Computed values

compound  system  functional  remark  adsorption energy (negative if bound) [eV]
Hf(OtBu)4 adsorbed on amorphous HfO2 with 6.7 OH per nm²  non-dissociative adsorption, θ = 0.42 nm⁻²  rev-vdW-DF2//r2SCAN+rVV10  not checked against measurements; one small patch, and a learned potential made the glass  -1.82
BH3(ads) on W(110)  -  optB88-vdW//rev-vdW-DF2  the same calculation in rev-vdW-DF2 missed its lab check  -2.96